{"formula": "Nb2AlC MAX phase", "xc": "MS2", "mean density of states in a window of roughly ±0.4 eV centred on EF [states/eV per atom]": 0.350}